Simulation summary

r²SCAN gives Ag5Ga3 (C2/m) an average Ga-site bond length (12 nearest neighbors) of 2.864 Å.